DFT results

Calculations on the W_Ta⁰ defect in TaW6Al in P4/mmm, No. 123 (32-atom cell, μ_i = μ_i(pure element)) with PET-OMat-S (machine-learned potential) yield a formation energy of 0.17 eV.